Calculations on In₇GaAs₄Bi₄ (space group Pm, #6) (uniaxial strain ε = -1% along [010]) with DFT (r2SCAN) yield a strain energy of 0.552 meV atom⁻¹ and a uniaxial tensile stress (negative in compression) of -0.533 GPa. Calculations on BaCoZnAl (space group R3m, #160) (under biaxial strain of +4.5% in the (112̄0) plane) with DFT (r2SCAN) (remark: doubtful) yield a strain energy of 28.58 meV atom⁻¹. Calculations on HgZnSSe (space group R3m, #160) (+3% (0001) biaxial strain, out-of-plane dimension fixed) with DFT (LDA) yield a strain energy of 16.91 meV atom⁻¹ and a mean in-plane stress σ∥ (positive = tensile) of 3.678 GPa. Calculations on V3Co7 (space group C2/m) (-0.5% biaxial strain in the (100) plane) with MEAM (force field) yield a strain energy of 0.470 meV atom⁻¹ and a mean in-plane stress σ∥ (positive = tensile) of -1.318 GPa.